{"formula": "am-InGaZnO4", "case": "In atom (bonded to 6 O; 3.95 Å from the defect) at an O vacancy holding one H (charge -1; as H on metal; the missing O was bonded to 1 In, 2 Ga and 1 Zn; nearest metals Ga at 2.0 Å, Zn at 2.0 Å, Ga at 2.2 Å, In at 2.4 Å and Zn at 3.3 Å)", "xc": "HSE06 on r2SCAN geometries", "remark": "such values missed their lab check, which had only other elements; a learned potential made the glass; it may ionize in a larger cell; metals trap two of the electrons, and in HSE06 such forms are almost never as stable as charge +1", "¹¹⁵In quadrupolar coupling constant C_Q [MHz]": -180}